O-site N dopant in a-InGaZnO4 (270 K/ps quench), O site, original bond lengths 1.84 Å (Ga), 2.05 Å (Zn), 2.14 Å (In), 2.18 Å (Zn) / HISS (remark: a learned potential made the glass; not checked against measurements, and a related check on crystals missed; a single hole may be bound too weakly; one site in one model) / transition level below conduction band (+1/0): 1.93 eV / transition level below conduction band (0/-1): 1.50 eV / transition level above valence band (+1/0): 1.32 eV / transition level above valence band (0/-1): 1.75 eV